Simulation summary

| Formula | Space group | Case | Theory | Result | experiment |
|---|---|---|---|---|---|
| NbGeAs | P4/nmm, No. 129 | - | revTPSS | volumetric mass density 7.97 g/cc; DOS at EF 0.30 per eV per atom | - |
| PbBi2S4 | R-3m, No. 166 | - | r2SCAN | magnetization M 0.0 μB/atom | - |
| OsAs4 | P21/c, No. 14 | - | r2SCAN+rVV10 | volumetric mass density 8.70 g/cc; energy above the lowest-energy combination of other phases 80 meV per atom; cohesion energy 4.26 eV/atom | - |
| Mg4ON2 | R3m, No. 160 | - | r2SCAN+rVV10 | bulk modulus B 119 GPa | - |
| NaGaTe2 | I4/mcm, No. 140 | - | HSE06 | formation energy from the elements -0.7 eV/atom | - |
| Hg2CdTeSe2 | Cmc21, No. 36 | - | r2SCAN+rVV10 | formation energy from the elements -0.3 eV/atom | - |
| Ti2Fe3Zn(10-12) | P-3m1, No. 164 | - | r2SCAN | surface energy per unit area 2.0 J/m^2 | - |
| HfFeOs2Al2 | P-3m1, No. 164 | - | r2SCAN | magnetization M 0.0 μB/atom | - |
| VO | Cmcm | - | r2SCAN+U | volumetric mass density 5.57 g/cc; energy above the lowest-energy combination of other phases 34 meV per atom | VO (Fm-3m): density 5.76 g/cm³ (288 to 298 K) |
| Cs2NiTe2S | P-1, No. 2 | - | r2SCAN+rVV10 | modulus of rigidity 10 GPa; modulus of elasticity in tension 25 GPa | - |
| NaLiTlMgSbSe4 | R3m | - | DD-r2SCANH with spin-orbit coupling | offset of the lowest direct gap above the band gap computed with DD-r²SCANH 0.01 eV | - |
| NiBe3 | I4/mmm | (100) surface, no spin | r2SCAN | surface energy per unit area 2.5 J/m^2 | - |